{"formula": "4H-SiC", "case": "substitutional potassium impurity at the carbon site, 4H, C(h) site, charge state +1, 2 unpaired electrons", "xc": "GGA-PBEsol", "remark": "from a small supercell, whose images affect the defect strongly; sensitive to a small gap between the defect's levels", "K–Si stretching force constant for the 4 nearest Si neighbors [eV/Å²]": 5.1}